DFT results

Q: What does PBEsol give for CuGd2O4(100) surface in I4/mmm (5.8 Å thick)?
A: The electronic DOS in a window of about ±0.2 eV centered on the Fermi energy is 0.206 states/eV per atom, the near-EF spin polarization is 57.20 % and the maximum spin magnetic moment on a single atom is 6.773 μ_B.

Task: estimate the PET-OMat-S (machine-learned potential) result for Au5Ba2SbAs2 in P-4m2.
Answer: cell volume per atom 26 A^3/atom

Task: estimate the r2SCAN result for PbSnFeLiO6 in R3 (remark: doubtful: the run may have ended in a false, metastable or unconverged electronic or spin state).
Answer: ΔHf -1.6 eV per atom

Q: What does r2SCAN+rVV10 give for Ni5CuSc5Mg in Cm (remark: doubtful: it includes the strain energy of another functional's geometry)?
A: The formation energy referenced to the Immm phases of MgSc5Cu6 and MgSc5Ni6 is 0.940 meV/atom.

Task: estimate the HISS result for substitutional calcium on the strontium site (Ca_Sr) in In4PdSr in P2_1/m (1 in every 4 substituted) (remark: doubtful).
Answer: electronic DOS in a window of about ±0.4 eV centered on the Fermi energy 0.324 states/eV per atom

Q: What does MS-B86bl give for Ga2NiCuZr8 in P422?
A: The electronic DOS in a window of about ±0.4 eV centered on the Fermi energy is 1.224 states/eV per atom.

Task: estimate the AM05 result for substitutional ruthenium on the tin site (Ru_Sn) in alpha-PbO2-type SnO2 (1 in every 8 substituted) (remark: doubtful: differences from other cells or methods may come from unequal k-meshes, smearings or other settings).
Answer: maximum spin magnetic moment on a single atom 1.417 μ_B

Task: estimate the HSE03 result for substitutional germanium on the gallium site (Ge_Ga) (site 3 of 4) in AlGa4N2P3 in R3m (1 in every 12 substituted).
Answer: electronic DOS in a window of about ±0.4 eV centered on the Fermi energy 0.072 states/eV per atom